We ran vdW-DF2 on a selenium substitutional on germanium in kesterite-type Cu2ZnGeS4 (1/4 substitution) (remark: doubtful: it includes the strain energy of another functional's geometry) and found that its energy of substitution is 2.25 eV.
When sulfur incorporated on the oxygen sublattice in melanothallite (Cu$_{2}$OCl$_{2}$) (1 in 6) is calculated with PBEsol, the energy of substitution is 1.10 eV.
We ran r2SCAN on copper incorporated on the cobalt sublattice in cubic La$_{3}$CoSn (Pm-3m, no. 221) (1 in 8) (remark: doubtful: it includes the strain energy of another functional's geometry) and found that its energy of substitution is 1.13 eV.
We ran SevenNet-0 (machine-learned potential) on germanium incorporated on the gallium sublattice in orthorhombic perovskite YGaO$_{3}$ (1 in 8) and found that its energy of substitution is 1.33 eV.
When palladium incorporated on the silver sublattice (10-fold site) in rhombohedral SrAuAg$_{2}$ (R3m, no. 160) (1 in 16) is calculated with PBEsol, the energy of substitution is -0.30 eV.
We ran PBEsol on manganese incorporated on the scandium sublattice in monoclinic Sc$_{2}$V$_{2}$O$_{7}$ (C2/m, no. 12) (1 in 6) and found that its energy of substitution is 4.89 eV.
When phosphorus incorporated on the antimony sublattice (3-fold site) in monoclinic Sb$_{2}$AsSe$_{2}$ (C2/m, no. 12) (1 in 12) is calculated with LDA (remark: doubtful: it includes the strain energy of another functional's geometry), the energy of substitution is 0.46 eV.
When gallium incorporated on the cadmium sublattice (site 3 of 3) in monoclinic Cd$_{3}$Zn$_{2}$S$_{3}$Te$_{2}$ (Cm, no. 8) (1 in 9) is calculated with SevenNet-l3i5 (machine-learned potential), the energy of substitution is 0.42 eV.